Calculated properties

[r2SCAN+rVV10] amorphous SiO2 surface model (OH coverage = 4.1 nm⁻²), band of the bend of OH bonded to Si (mixed with the Si-O stretch of OH bonded to Si; the higher in wavenumber of 2 such; one mode per cell) at the reacting site before the step O-H* + O-SiCl3* → (O)2SiCl2* + HCl (earlier: SiCl4 binds at O-H and loses Cl as HCl), cell area 1.5 nm² (remark: not checked against measurements; one small patch, and a learned potential made the glass): IR intensity per cell with the field normal to the surface = 5.7 km/mol
[r²SCAN] VN (space group P-6m2), Pd on N's site: partial charge on palladium from Bader analysis = -0.62 e, μ(Pd) = 0 Bohr magnetons, trace of the relaxation volume tensor = 15.0 Å^3, closest Pd-V contact = 2.21 Å, closest Pd-N contact = 2.42 Å
[r2SCAN ΔSCF on r2SCAN+rVV10 geometries] bare AlN(10-10), C atom (in C2H8NSi; bonded to 3 H and N; one of 2 alike) of reacted SiH3(NMe2) (split into C2H8NSi (on Al and N) and H (on Al)), coverage 1.08 per nm² (remark: its lab check passed, but had no case like this; other products may be lower): C 1s core-level binding energy (CLBE, from the surface's pre-adsorption vacuum level, aligned to one measured peak) = 291.26 eV
[PBEsol ΔSCF on r2SCAN geometries] m-ZrO2, complex of a La dopant on a Zr site and an Al dopant on a Zr site, charge -2, atom: O with 1 Al at 1.84 Å, 1 Zr at 2.07 Å and 1 La at 2.32 Å, 1.8 Å from the defect (remark: such values missed their lab check): O 1s XPS chemical shift vs. the equivalent site in the defect-free crystal = -0.86 eV, O 1s core-level binding energy shift relative to the average over O sites in the perfect crystal = -1.08 eV
[PBEsol] a single W adatom at a close-packed step of Pt(100) (remark: the same calculation in r2SCAN+rVV10 missed its lab check on barriers; the adatom is metastable, as it's lower once it enters or rearranges the surface): E_a for hopping along the step foot = 1.200 eV, hopping barrier for interlayer transport down the step, measured from the upper-edge site = 2.355 eV, E_a for step descent by exchange (initial state at the upper step edge) = 0.126 eV
[RPBE + harmonic transition-state theory on rescaled rev-vdW-DF2 geometries and vibrations] inward diffusion of H at the Mo/Si-terminated tetragonal MoSi2(110) surface, H adlayer of 9.3 atoms nm⁻² (5 per cell), least tightly bound atom moving from its most stable site up to 2.15 Å deep into the most stable site between 2.15 and 4.3 Å deep, others staying on the surface, no tunneling (remark: not checked against measurements): log₁₀[k(200 °C)/s⁻¹] = 6.6, log₁₀[k(300 °C)/s⁻¹] = 7.7, log₁₀[k(400 °C)/s⁻¹] = 8.5
[harmonic transition-state theory on rev-vdW-DF2] the reaction Cu(P(CH3)3)(acac)* → Cu(CH3C(O)CHC(CH2)O)(P(CH3)3)* + H* on Al-terminated θ-CuAl2(001) precovered with 16.4 H per nm², 1.83 nm² cell, acac: acetylacetonate (remark: this method missed its lab check on clean surfaces' barriers; the surface itself rearranges; a bond is so stretched that an adsorbate may be little more than its pieces; the layer rearranges into a higher form than its reference, and a lower one may exist; an adsorbed state may be short-lived; it may split as it lands; may include a further rebuilding of the surface; a lower path, on which other bonds change too, may exist; may be too fast, as any rise to the separated fragments isn't counted): 200 °C forward rate constant, log10(k/s⁻¹) = -5.7, 300 °C forward rate constant, log10(k/s⁻¹) = -2.4, 400 °C forward rate constant, log10(k/s⁻¹) = -0.1
[harmonic transition-state theory on rev-vdW-DF2] reaction Sc(N(CH3)2)3* → Sc(CH3NCH2)(N(CH3)2)2* + H* on Al/Sc-terminated Al3Sc(111) precovered with 3.4 N(CH3)2 per nm², surface cell area 2.03 nm² (remark: this method missed its lab check on clean surfaces' barriers; the surface itself rearranges; the layer rearranges into a higher form than its reference, and a lower one may exist; may be too fast, as any rise to the separated fragments isn't counted): base-10 logarithm of the reaction probability per incident gas molecule at 300 °C, if not blocked by the layer = -4.0